compound; symmetry; functional; result; lab value
Au7Zn2Al; No. 156; r2SCAN; "ε″ (interband, 0.5 eV) 130; ε″ (interband, 0.75 eV) 64; ε″ (interband, 1 eV) 28; ε″ (interband, 1.25 eV) 16; ε″ (interband, 1.5 eV) 9.9; ε″ (interband, 2 eV) 4.9"; -
Pb2CoTeO6; No. 2; r2SCAN+U; "shear modulus G 35.7 GPa; elastic modulus 98.6 GPa; Poisson's ratio σ 0.38; volumetric mass density 8.95 g/cc; bulk modulus B 138 GPa; universal anisotropy index (5G_V/GR + KV/KR − 6) 2.7"; Pb2CoTeO6 (cubic, Fm-3m): density 8.994 g/cm³ (single crystal, X-ray density from cell)
TlPm(SeO4)2; C2/m; r2SCAN; "hole mass along an axis tilted 19° from [10−1] 1.6 m0; hole effective mass along the b axis 3.2 m0; hole mass along an axis tilted 16° from [101] 6.0 m0"; -
Sm3BeCrS7; No. 173; r2SCAN; "electron DOS mass mde 5.1 m0; CB effective density of states at 300 K 2.9e+20 cm⁻³; energy separation to the next conduction band of the same spin 0.00 eV; hole effective mass mh* 1.0 m0; hole DOS effective mass 1.2 m0; 300 K effective density of valence-band states NV 3.2e+19 cm⁻³"; -
CaMg2Sn3; No. 65; r2SCAN; "ħω_p (intraband, unscreened) 7.24 eV; lowest of the three principal unscreened plasma energies 5.36 eV; position of the lowest plasmon resonance 12.74 eV; localized surface plasmon resonance quality factor −ε1/ε2 at 633 nm 0.57; solar absorptance of an opaque sample 25 %; luminous transmittance T_lum for a 10 nm thin film 24 %"; -
bilayer manganite Sr2LaMn2O7; -; r2SCAN+U; total magnetic moment per atom 0.58 μ_B/atom; -
AgTeF5; Pnma; r2SCAN+rVV10; "average Bader charge of Ag 0.85 e; average Bader charge of Te 2.77 e; average Bader charge of F -0.72 e"; -
Ba2Ce3S8; C2/m; r2SCAN+rVV10; "NN Ce–S separation 2.67 Å; NN Ba–S separation 3.09 Å"; -
Li3AsSe4; Pmn21; r2SCAN; "average Bader charge of Li 0.88 e; average Bader charge of As 0.72 e; average Bader charge of Se -0.84 e"; -
VPd9In2; No. 123; r2SCAN; "closest Pd–Pd contact distance 2.71 Å; NN V–Pd separation 2.71 Å; NN Pd–In separation 2.79 Å"; -
Na6FeCl8; No. 225; r2SCAN+U; paramagnetic Curie temperature θp -2.1 K; -
ordered Cs1.5Na0.5Se; No. 72; HSE06; calculated band gap 2.78 eV; -
C36H30I2P2Pd; No. 2; r2SCAN+rVV10; "average Bader charge of Pd 0.08 e; average Bader charge of C -0.14 e; average Bader charge of P 1.91 e; average Bader charge of H 0.06 e; average Bader charge of I -0.35 e"; -
In2MoO6; No. 136; r2SCAN; "average volume of indium atoms by Bader partitioning 11.5 Å3; average volume of molybdenum atoms by Bader partitioning 8.4 Å3; average volume of oxygen atoms by Bader partitioning 13.2 Å3"; -
Y4Au3Sn; No. 25; r2SCAN; "11 component of the elastic stiffness tensor in Voigt notation 79.9 GPa; 12 component of the elastic stiffness tensor in Voigt notation 76.3 GPa; 13 component of the elastic stiffness tensor in Voigt notation 70.5 GPa; 22 component of the elastic stiffness tensor in Voigt notation 118 GPa; 23 component of the elastic stiffness tensor in Voigt notation 68.1 GPa; 33 component of the elastic stiffness tensor in Voigt notation 126 GPa"; -
LaRhAl; No. 189; r2SCAN; "average volume of lanthanum atoms by Bader partitioning 21.3 Å3; average volume of rhodium atoms by Bader partitioning 27.8 Å3; average volume of aluminum atoms by Bader partitioning 13.7 Å3"; -